First-principles data

## reaction HI* → H* + I* on Ru(0001) precovered with 1.9 (EtCp) per nm², 1.59 nm² cell
harmonic transition-state theory on RPBE//rev-vdW-DF2 results
remark: the reactant is unbound in this method, so this means little
log10(k_f/s⁻¹) at 200 °C: 8.2
log10(k_f/s⁻¹) at 300 °C: 9.0
log10(k_f/s⁻¹) at 400 °C: 9.6

## CH₃CH₂CH₃(ads) → CH₃CHCH₃(ads) + H(ads) on NiSi(010) (Ni/Si termination, b < a < c)
harmonic transition-state theory on r²SCAN+rVV10//rev-vdW-DF2 results
remark: the same calculation in rev-vdW-DF2 missed its lab check on barriers
log10(k_f/s⁻¹) at 200 °C: 1.2
log10(k_f/s⁻¹) at 300 °C: 3.1
log10(k_f/s⁻¹) at 400 °C: 4.4
log10 of the reverse rate constant in s⁻¹ at 300 °C, per site at unit coverages: -3.1
log10 of the reaction probability per gas-surface collision at 300 °C: -9.1

## SiH₂I–I bond-breaking step SiH₂I₂* → SiH₂I* + I* on Si-terminated t-WSi₂(112) with 9.6 CO nm⁻² preadsorbed, 1.24 nm² cell
harmonic transition-state theory on rev-vdW-DF2 results
remark: this method missed its lab check on clean surfaces' barriers; the surface itself rearranges; the layer rearranges into a lower form than its reference; an adsorbed state may be short-lived; the layer has a lower arrangement that the search missed; the barrier may be too high, as the path starts above the reactants' lowest state; counts from the reactant's rearranged layer; the top may be too high, as its layer is in a higher form than the reactant's; the search may have missed a lower arrangement of the layer; may include a further rebuilding of the surface; the layer is metastable; only an estimate, as no saddle converged
log10(k_f/s⁻¹) at 200 °C: -6.4
log10(k_f/s⁻¹) at 300 °C: -2.9
log10(k_f/s⁻¹) at 400 °C: -0.4
log10 of the reverse rate constant in s⁻¹ at 300 °C, per site at unit coverages: -16.4

## Ti(CH₃)Cl₃_ads + Si_ads → Ti(CH₃)Cl₂_ads + SiCl_ads on (Si,Ti)-terminated Ti₅Si₃(0001)
harmonic transition-state theory on RPBE//rev-vdW-DF2 results
remark: the program warned about an electronic state; the barrier may be too low, as DFT didn't follow the whole path
log10(k_f/s⁻¹) at 200 °C, per site at unit coverages: 3.4
log10(k_f/s⁻¹) at 300 °C, per site at unit coverages: 5.0
log10(k_f/s⁻¹) at 400 °C, per site at unit coverages: 6.2
log10 of the reverse rate constant in s⁻¹ at 300 °C, per site at unit coverages: 0.6

## the reaction Al(CH3)3Cl* → Al(CH3)2Cl* + CH3* on Al-terminated Ni2Al3(10-11)
harmonic transition-state theory on optB88-vdW//rev-vdW-DF2 results
remark: the same calculation in rev-vdW-DF2 missed its lab check on barriers; no saddle, as the path falls straight to the products
log10(k_f/s⁻¹) at 200 °C: 8.7
log10(k_f/s⁻¹) at 300 °C: 9.1
log10(k_f/s⁻¹) at 400 °C: 9.3
log10 of the reverse rate constant in s⁻¹ at 300 °C, per site at unit coverages: 2.0

## reaction Al(CH3O)* → Al* + CH3O* on Al-terminated D023-ZrAl3(110)
harmonic transition-state theory on optB88-vdW//rev-vdW-DF2 results
remark: the same calculation in rev-vdW-DF2 missed its lab check on barriers; the barrier may be far too high, as the top wasn't joined to the reactant; no saddle, as the path falls straight to the products
log10(k_f/s⁻¹) at 200 °C: 10.3
log10(k_f/s⁻¹) at 300 °C: 10.7
log10(k_f/s⁻¹) at 400 °C: 11.1
log10 of the reverse rate constant in s⁻¹ at 300 °C, per site at unit coverages: 6.6

## the reaction SiH3CH3* → SiH2CH3* + H* on Si-terminated TaSi2(10-12) precovered with 17.7 Ta per nm², 1.53 nm² cell
harmonic transition-state theory on optB88-vdW//rev-vdW-DF2 results
remark: the same calculation in rev-vdW-DF2 missed its lab check on clean surfaces' barriers; it may split as it lands; the layer has a lower arrangement that the search missed; further bonds break past the saddle
log10(k_f/s⁻¹) at 200 °C: 9.5
log10(k_f/s⁻¹) at 300 °C: 10.1
log10(k_f/s⁻¹) at 400 °C: 10.5

## the reaction CHCHCH* → C2H2* + CH* on Ir(100)
harmonic transition-state theory on optB88-vdW//rev-vdW-DF2 results
remark: the same calculation in rev-vdW-DF2 missed its lab check on barriers
log10(k_f/s⁻¹) at 200 °C: 2.8
log10(k_f/s⁻¹) at 300 °C: 4.6
log10(k_f/s⁻¹) at 400 °C: 5.9
log10 of the reverse rate constant in s⁻¹ at 300 °C, per site at unit coverages: -0.8

## the reaction (CH3)3CNH2* → CH3C(CH2)(CH3)NH2* + H* on Mo(110) precovered with 5.3 Br per nm², 1.12 nm² cell
harmonic transition-state theory on RPBE//rev-vdW-DF2 results
remark: the layer rearranges into a higher form than its reference, and a lower one may exist; may be too fast, as any rise to the separated fragments isn't counted; the reactant is unbound in this method, so this means little
log10(k_f/s⁻¹) at 200 °C: 0.8
log10(k_f/s⁻¹) at 300 °C: 2.8
log10(k_f/s⁻¹) at 400 °C: 4.3

## the reaction Co(iPr-amd)2* → Co(CH3CH(CH3)NC(CH3)NC(CH3)CH3)(iPr-amd)* + H* on Co/Si-terminated CoSi(100) precovered with 3.8 I per nm², 1.56 nm² cell, iPr-amd: N,N'-diisopropylacetamidinate
harmonic transition-state theory on rev-vdW-DF2 results
remark: this method missed its lab check on clean surfaces' barriers; the program warned about an electronic state; the search may have missed a lower arrangement of the layer; may be too fast, as any rise to the separated fragments isn't counted
log10(k_f/s⁻¹) at 200 °C: 4.2
log10(k_f/s⁻¹) at 300 °C: 5.5
log10(k_f/s⁻¹) at 400 °C: 6.5

## the reaction Al(CH3CH(CH2)CH3)2Cl* → Al(CH3CH(CH2)CH3)Cl* + CH3CH(CH2)CH3* on Al/Ru-terminated RuAl(110)
harmonic transition-state theory on r²SCAN+rVV10//rev-vdW-DF2 results
remark: the same calculation in rev-vdW-DF2 missed its lab check on barriers; the slab's lower magnetic state isn't used
log10(k_f/s⁻¹) at 200 °C: 10.4
log10(k_f/s⁻¹) at 300 °C: 10.9
log10(k_f/s⁻¹) at 400 °C: 11.2
log10 of the reverse rate constant in s⁻¹ at 300 °C, per site at unit coverages: 6.9
log10 of the reaction probability per gas-surface collision at 300 °C: 0.0

## reaction Mo((CH3)3CN)2* → Mo((CH3)3CN)* + (CH3)3CN* on Mo/Si-terminated tetragonal MoSi2(110)
harmonic transition-state theory on r²SCAN+rVV10//rev-vdW-DF2 results
remark: the same calculation in rev-vdW-DF2 missed its lab check on barriers
log10(k_f/s⁻¹) at 200 °C: -1.6
log10(k_f/s⁻¹) at 300 °C: 0.9
log10(k_f/s⁻¹) at 400 °C: 2.7
log10 of the reverse rate constant in s⁻¹ at 300 °C, per site at unit coverages: 3.5

## reaction NH₃* + O* → NH₂* + OH* on Rh(111) precovered with 9.9 O per nm², 1.01 nm² cell
harmonic transition-state theory on rev-vdW-DF2 results
remark: this method missed its lab check on clean surfaces' barriers; the layer rearranges into a higher form than its reference, and a lower one may exist; the search may have missed a lower arrangement of the layer
log10(k_f/s⁻¹) at 200 °C, per site at unit coverages: -2.4
log10(k_f/s⁻¹) at 300 °C, per site at unit coverages: 0.3
log10(k_f/s⁻¹) at 400 °C, per site at unit coverages: 2.2

## AlI₄* → AlI₃* + I* step on a η2-CuAl(001) slab with Al/Cu termination, Miller indices referred to axes b < c < a
harmonic transition-state theory on optB88-vdW//rev-vdW-DF2 results
remark: the same calculation in rev-vdW-DF2 missed its lab check on barriers
log10(k_f/s⁻¹) at 200 °C: 11.8
log10(k_f/s⁻¹) at 300 °C: 11.9
log10(k_f/s⁻¹) at 400 °C: 11.9
log10 of the reverse rate constant in s⁻¹ at 300 °C, per site at unit coverages: 11.1

## the reaction Zr(CH3)2Cp2* + H* → Zr(CH3)2(Cp)* + CpH* on Si-terminated ZrSi2(021) (axes c < a < b)
harmonic transition-state theory on RPBE//rev-vdW-DF2 results
remark: the saddle is only one stage's, and another may be higher; a much lower path may exist; DFT didn't follow the whole path
log10(k_f/s⁻¹) at 200 °C, per site at unit coverages: -15.2
log10(k_f/s⁻¹) at 300 °C, per site at unit coverages: -10.2
log10(k_f/s⁻¹) at 400 °C, per site at unit coverages: -6.7
log10 of the reverse rate constant in s⁻¹ at 300 °C, per site at unit coverages: -6.5

## the reaction H2O2* → OOH* + H* on Pt(111)
harmonic transition-state theory on r²SCAN+rVV10//rev-vdW-DF2 results
remark: the same calculation in rev-vdW-DF2 missed its lab check on barriers
log10(k_f/s⁻¹) at 200 °C: 7.7
log10(k_f/s⁻¹) at 300 °C: 8.4
log10(k_f/s⁻¹) at 400 °C: 8.9
log10 of the reverse rate constant in s⁻¹ at 300 °C, per site at unit coverages: 8.3
log10 of the reaction probability per gas-surface collision at 300 °C: -1.6

## loss of one F atom from adsorbed Al(C₂H₅)₂F to the surface, forming Al(C₂H₅)₂* and F*, on Al-terminated NiAl(100)
harmonic transition-state theory on rev-vdW-DF2 results
remark: this method missed its lab check on barriers
log10(k_f/s⁻¹) at 200 °C: 8.9
log10(k_f/s⁻¹) at 300 °C: 9.7
log10(k_f/s⁻¹) at 400 °C: 10.2
log10 of the reverse rate constant in s⁻¹ at 300 °C, per site at unit coverages: 7.6
log10 of the reaction probability per gas-surface collision at 300 °C: 0.0

## dissociation step *HfH(NH₂)Cl → *HfHCl + *NH₂ on the (100) facet of HfN terminated by both Hf and N
harmonic transition-state theory on rev-vdW-DF2 results
remark: this method missed its lab check on barriers
log10(k_f/s⁻¹) at 200 °C: 0.1
log10(k_f/s⁻¹) at 300 °C: 2.4
log10(k_f/s⁻¹) at 400 °C: 4.0
log10 of the reverse rate constant in s⁻¹ at 300 °C, per site at unit coverages: 9.7

## surface reaction HfI₄* + SiI₃* → HfI₃* + SiI₄* on an Si-terminated (210) slab of HfSi (axes b < c < a)
harmonic transition-state theory on rev-vdW-DF2 results
remark: this method missed its lab check on barriers; an adsorbate has partly split; close to its periodic image, so may depend on the cell's size; the barrier may be too low, as DFT didn't follow the whole path; a much lower path may exist
log10(k_f/s⁻¹) at 200 °C, per site at unit coverages: -2.2
log10(k_f/s⁻¹) at 300 °C, per site at unit coverages: 0.3
log10(k_f/s⁻¹) at 400 °C, per site at unit coverages: 2.0

## the reaction CH3CH2CH2CH3* → CH3CH2CH2CH2* + H* on Si-terminated TiSi(210) (axes b < c < a)
harmonic transition-state theory on optB88-vdW//rev-vdW-DF2 results
remark: the same calculation in rev-vdW-DF2 missed its lab check on barriers
log10(k_f/s⁻¹) at 200 °C: 1.5
log10(k_f/s⁻¹) at 300 °C: 3.3
log10(k_f/s⁻¹) at 400 °C: 4.7
log10 of the reverse rate constant in s⁻¹ at 300 °C, per site at unit coverages: 7.5
log10 of the reaction probability per gas-surface collision at 300 °C: -7.9

## decomposition of SiH₃N(CH₃)₂* to SiH₂N(CH₃)₂* + H* over silicon-terminated NbSi₂(101̄2) with preadsorbed fluorine (16.3 atoms/nm²), 1.53 nm² cell
harmonic transition-state theory on optB88-vdW//rev-vdW-DF2 results
remark: the same calculation in rev-vdW-DF2 missed its lab check on clean surfaces' barriers; the surface itself rearranges; it may split as it lands; the layer has a lower arrangement that the search missed; the layer rearranges into a higher form than its reference, and a lower one may exist; may include a further rebuilding of the surface; may be too fast, as any rise to the separated fragments isn't counted
log10(k_f/s⁻¹) at 200 °C: 0.8
log10(k_f/s⁻¹) at 300 °C: 2.7
log10(k_f/s⁻¹) at 400 °C: 4.1

## reaction Al(CH3)2Cl* → Al(CH3)Cl* + CH3* on Al-terminated γ-TiAl(110) precovered with 8.8 CH3 per nm², 1.37 nm² cell
harmonic transition-state theory on RPBE//rev-vdW-DF2 results
remark: the surface itself rearranges; the layer rearranges into a lower form than its reference; an adsorbed state may be short-lived; the layer has a lower arrangement that the search missed; the barrier may be too high, as the path starts above the reactants' lowest state; the saddle has no imaginary mode on a rigid slab; counts from the reactant's rearranged layer; the top may be too high, as its layer is in a higher form than the reactant's; the search may have missed a lower arrangement of the layer; may include a further rebuilding of the surface; the layer is metastable; DFT didn't follow the whole path; may be too fast, as any rise to the separated fragments isn't counted; the reactant is unbound in this method, so this means little
log10(k_f/s⁻¹) at 200 °C: 6.6
log10(k_f/s⁻¹) at 300 °C: 7.6
log10(k_f/s⁻¹) at 400 °C: 8.3

## the reaction MoO2Br2* → MoO2Br* + Br* on Si-terminated Mo3Si(110) precovered with 8.9 Si per nm², 1.35 nm² cell
harmonic transition-state theory on optB88-vdW//rev-vdW-DF2 results
remark: the same calculation in rev-vdW-DF2 missed its lab check on clean surfaces' barriers; may be too fast, as any rise to the separated fragments isn't counted
log10(k_f/s⁻¹) at 200 °C: 9.9
log10(k_f/s⁻¹) at 300 °C: 10.4
log10(k_f/s⁻¹) at 400 °C: 10.7
log10 of the reaction probability per gas-surface collision at 300 °C: 0.0

## loss of one H atom from adsorbed HN(CH₃)₂ to the Co/Si-terminated CoSi₂(110) surface, leaving N(CH₃)₂* and H*
harmonic transition-state theory on rev-vdW-DF2 results
remark: this method missed its lab check on barriers
log10(k_f/s⁻¹) at 200 °C: 3.9
log10(k_f/s⁻¹) at 300 °C: 5.5
log10(k_f/s⁻¹) at 400 °C: 6.7
log10 of the reverse rate constant in s⁻¹ at 300 °C, per site at unit coverages: 2.6
log10 of the reaction probability per gas-surface collision at 300 °C: -1.6

## elementary step SiHCl₃(ads) → SiCl₃(ads) + H(ads) on CsCl-structured RuSi(110) terminated by both Ru and Si, at a trimethylenemethane precoverage of 2.1 nm⁻², 0.97 nm² cell, tmm: trimethylenemethane
harmonic transition-state theory on r²SCAN+rVV10//rev-vdW-DF2 results
remark: the same calculation in rev-vdW-DF2 missed its lab check on clean surfaces' barriers; it may split as it lands; a lower path may have been missed; may be too fast, as any rise to the separated fragments isn't counted
log10(k_f/s⁻¹) at 200 °C: 11.5
log10(k_f/s⁻¹) at 300 °C: 11.6
log10(k_f/s⁻¹) at 400 °C: 11.6

## decomposition of SiH₂I₂* to SiHI₂* + H* over silicon-terminated NiSi₂(111) with preadsorbed chlorine (8.7 atoms/nm²), 1.15 nm² cell
harmonic transition-state theory on optB88-vdW//rev-vdW-DF2 results
remark: the same calculation in rev-vdW-DF2 missed its lab check on clean surfaces' barriers; the surface itself rearranges; the layer rearranges into a higher form than its reference, and a lower one may exist
log10(k_f/s⁻¹) at 200 °C: -9.9
log10(k_f/s⁻¹) at 300 °C: -5.9
log10(k_f/s⁻¹) at 400 °C: -3.1
common logarithm of the reaction probability per surface collision from the gas phase at 300 °C, layer blocking not included: -18.6

## Co(0001) surface reaction of Me-amd* with O* to CH₃NC(CH₃)NCH₂* + OH*, Me-amd: N,N'-dimethylacetamidinate
harmonic transition-state theory on optB88-vdW//rev-vdW-DF2 results
remark: the same calculation in rev-vdW-DF2 missed its lab check on barriers
log10(k_f/s⁻¹) at 200 °C, per site at unit coverages: 0.5
log10(k_f/s⁻¹) at 300 °C, per site at unit coverages: 2.7
log10(k_f/s⁻¹) at 400 °C, per site at unit coverages: 4.3
log10 of the reverse rate constant in s⁻¹ at 300 °C, per site at unit coverages: 4.4

## reaction Al(CH₃)₂Cl* → Al(CH₃)₂* + Cl* on Al-terminated Al₃Ti(110) precovered with 3.6 CH₃CH(CH₃)O per nm², 1.4 nm² cell
harmonic transition-state theory on r²SCAN+rVV10//rev-vdW-DF2 results
remark: the same calculation in rev-vdW-DF2 missed its lab check on clean surfaces' barriers; the layer rearranges into a higher form than its reference, and a lower one may exist; an adsorbed state may be short-lived; the saddle has no imaginary mode on a rigid slab; may be too fast, as any rise to the separated fragments isn't counted
log10(k_f/s⁻¹) at 200 °C: 6.2
log10(k_f/s⁻¹) at 300 °C: 7.2
log10(k_f/s⁻¹) at 400 °C: 7.9

## the reaction Si2Cl6* → SiCl2SiCl3* + Cl* on Ni-terminated δ-Ni2Si(100) (axes b < a < c) precovered with 13.4 Si per nm², 1.05 nm² cell
harmonic transition-state theory on rev-vdW-DF2 results
remark: this method missed its lab check on clean surfaces' barriers; the saddle is mainly another motion than the bond's breaking; may be too fast, as any rise to the separated fragments isn't counted
log10(k_f/s⁻¹) at 200 °C: 7.6
log10(k_f/s⁻¹) at 300 °C: 8.4
log10(k_f/s⁻¹) at 400 °C: 8.9
log10 of the reaction probability per gas-surface collision at 300 °C: -3.8

## SiBrCH₃* fragmentation step giving CH₃* + SiBr* on an W(110) slab
harmonic transition-state theory on r²SCAN+rVV10//rev-vdW-DF2 results
remark: the same calculation in rev-vdW-DF2 missed its lab check on barriers; the path may rise further; only an estimate, as no saddle converged
log10(k_f/s⁻¹) at 200 °C: 11.0
log10(k_f/s⁻¹) at 300 °C: 11.4
log10(k_f/s⁻¹) at 400 °C: 11.8
log10 of the reverse rate constant in s⁻¹ at 300 °C, per site at unit coverages: -21.4

## reaction Ti(N(CH3)2)3(Cp)* → Ti(N(CH3)2)2(Cp)* + N(CH3)2* on Si/Ti-terminated C54-TiSi2(131) (axes a < b < c)
harmonic transition-state theory on RPBE//rev-vdW-DF2 results
remark: an adsorbate's ring lies on the surface, and has nearly left its metal; the reactant is unbound in this method, so this means little
log10(k_f/s⁻¹) at 200 °C: 4.7
log10(k_f/s⁻¹) at 300 °C: 6.1
log10(k_f/s⁻¹) at 400 °C: 7.2

## the reaction Ta(CH3)(NH3)Cl2* → Ta(CH3)(NH2)Cl2* + H* on N-terminated ε-TaN(10-11)
harmonic transition-state theory on optB88-vdW//rev-vdW-DF2 results
remark: the same calculation in rev-vdW-DF2 missed its lab check on barriers
log10(k_f/s⁻¹) at 200 °C: 4.7
log10(k_f/s⁻¹) at 300 °C: 6.2
log10(k_f/s⁻¹) at 400 °C: 7.2